crystal & space group & system & theory & remark & result \\
\hline
YFe$_{4}$Sn$_{6}$ & - & film, in (001) orientation,, slab thickness of about 9 Å, surface indexed in the ordered cell & r2SCAN & - & net spin moment 0.8 μ_B/atom \\
Zr$_{2}$Pt$_{2}$GaAl & P$\bar{6}$m2 & - & r2SCAN & - & DOS within ~0.4 eV of E$_{F}$ 0.632 states/eV per atom \\
PbHg$_{4}$Se$_{5}$(100) surface & Imm2 & film thickness 6.6 Å & PBEsol & - & E$_{vac}$ − E$_{VBM}$ 5.1 eV \\
Cu$_{9}$Zn$_{2}$Ge & P4/mmm & neutral Ge on the Cu site (site 3 of 4), relative to the pure elements, supercell of 48 atoms & r²SCAN+SOC & doubtful: it includes the strain energy of another functional's geometry & ΔE$_{f}$ 0.5 eV \\
ScPdIn2 & Cmcm & (001) surface, 10.9 Å film & LDA & - & DOS within ~0.2 eV of E$_{F}$ 0.627 states/eV per atom \\
Mg$_{2}$Ge$_{2}$P$_{3}$Sb & C2 & - & HSE06 & - & average electron effective mass 0.24 m_e \\
Zr$_{5}$In$_{2}$Sn & I4/mcm & Ge replacing In, substituted fraction x = 1/8 & LDA & doubtful: it includes the strain energy of another functional's geometry & substitution energy E$_{sub}$ -1.5 eV \\
WV$_{3}$Se$_{8}$ & Cm & 2D sheet, 1 ML & r²SCAN+D3(BJ) & - & net spin moment 0.2 μ_B/atom \\